DFT results

When those unreacted O-H bonds that were held in place (1 per cell) around the step O-MoOCl3* + NH3 → O-MoOCl2(NH2)* + HCl (earlier: MoOCl4 binds at O-H and loses Cl as HCl) on α-cristobalite SiO₂(101) slab bearing 4.9 single silanols (≡Si-OH) per square nanometer of surface (1.6 nm² surface cell) is calculated with finite-field PBEsol (remark: not checked against measurements; the product may have lower forms; each bond is taken as a local mode), the total IR intensity of their stretching modes after the reaction step (electric field normal to the surface) is 2 km/mol.